Computed values

With one-shot HSE06 on r2SCAN+rVV10 orbitals and geometries, we obtain for a substrate-free Hf0.5Zr0.5O2 film 5 cation layers thick, cut parallel to the (100) plane of the monoclinic P21/c crystal (alternating Hf/Zr atomic layers, clean surfaces) (remark: this method missed its lab check; the k-mesh can miss a band edge) an E_vac − E_VBM(bulk) on the side with the higher vacuum level of 8.57 eV and an ionization energy from the bulk VBM at the surface with the lower vacuum level of 8.34 eV. With HSE06 on r2SCAN+rVV10 geometries, we obtain for a free-standing (001) slab of polar orthorhombic (Pca21) HfO2 with 6 cation layers (polar along c, each face carrying 2 H2O per 26 Å² cell, with 1 H⁺ fewer on the positive face and 1 more on the negative face) (remark: this method missed its lab check; sensitive to the arrangement of H; the k-mesh can miss a band edge) an ionization energy from the bulk VBM at the positive polar surface of 6.88 eV and an ionisation energy from the bulk band edge (polarisation's negative face) of 6.00 eV. Calculations on a free-standing (001) slab of polar orthorhombic (Pca21) ZrO2 with 4 cation layers (bulk P ∥ c, clean slab, +/− faces set by P as cut) with HSE06 on r2SCAN+rVV10 geometries (remark: not checked against measurements; the film left that phase as it relaxed, and what it became depends on the search; the k-mesh can miss a band edge) yield a surface ionization energy at the positive end of the polarization of 8.07 eV, an ionisation energy at the polarisation's negative face of 8.07 eV, an electron affinity of the positive polar surface of 3.01 eV, an Eea (negatively polarised face) of 3.01 eV and a calculated bandgap (counting any surface states) of 5.06 eV.